crystal; symmetry; case; method; result
Sr6V5MoO18; P-3m1; -; r²SCAN; "ρ 5.57 g/cm3; energy relative to the most stable decomposition products 2 meV atom⁻¹; cohesive energy per atom 6.01 eV per atom; N(EF) 0.21 per eV per atom"
tetragonal PtO; -; (210) slab; r²SCAN; vacuum work function 5.8 eV